Computed values

| Compound | Space group | Functional | Remark | Result |
|---|---|---|---|---|
| cubic RbW2O6 | Fd-3m | PBEsol | - | site magnetic moment (max.) 0.20 μB; saturation magnetization 0.08 T; absolute spin polarisation at the Fermi level 91 %; ferromagnetic stabilization energy relative to the lowest competing magnetic order 13 meV per magnetic atom |
| yttrium francisite (YCu3O2(SeO3)2Cl) | - | r²SCAN+U | the magnetic order is undecided | site magnetic moment (max.) 0.70 μB; saturation magnetization 0.17 T; ferromagnetic stabilization energy relative to the lowest competing magnetic order 0.0 meV per magnetic atom |